{"formula": "Ga2MgSiN4", "sg": "Pc, no. 7", "xc": "PBE", "net magnetization [μB/atom]": 0.0}
{"formula": "Tc7U4Si6", "sg": "Im-3m, no. 229", "xc": "r2SCAN", "net magnetization [μB/atom]": 0.2}